First-principles data

We ran r²SCAN+rVV10 on PtIn16Nb15O48 (R3) and found that its theoretical E_gap is 0.00 eV.

When AgHg2O2(NO3) (Pnma) is calculated with r²SCAN+D4, the magnetic moment per atom is 0.00 μ_B/atom.

We ran r²SCAN, against HSE06's band edges on a Cr substitutional on Si in monoclinic As3 Sb1 Si2 Zn2 (C2) and found that its acceptor ionization energy is 0.63 eV and its depth ΔE of the deepest defect level from the closer of E_c and E_v is 0.63 eV.

We ran r²SCAN+rVV10 on tetragonal Ba1 S1 Se2 (P-42_1m) and found that its ρ_calc is 4.94 g/cm³, its energy relative to the most stable decomposition products is 53 meV per atom and its cohesive energy is 3.90 eV/atom.

When tetragonal Ba23 Cd1 O32 Sr8 (P4/mmm) is calculated with r²SCAN0, the theoretical E_gap is 4.43 eV.

We ran DFT (r2SCAN) on the (102) tetragonal Zn1 Zr2 surface (I4/mmm) and found that its work function φ is 3.74 eV.

When Bi2Mn2O7 (I-42d) is calculated with DFT (r2SCAN), the ΔH_f is -1.66 eV/atom.

We ran hybrid DFT (HSE06) on monoclinic Sr1 Te4 Y2 (P2/m) and found that its theoretical direct gap E_g^dir is 1.33 eV and its theoretical E_gap with SO coupling is 1.04 eV.